Computed values

## Cd3ZnS2Te2 in Pmm2, #25
optB88-vdW results
volume: 29 Å³/atom

## Co3RhAs4 in Pm
r²SCAN+rVV10 results
volume: 14 Å³/atom

## LiSrP in P-6m2, #187, under biaxial strain of -1.2% in the (11-20) plane
r²SCAN results
volume: 22 Å³/atom

## MnVF6 in R-3
r²SCAN+rVV10 results
volume: 12 Å³/atom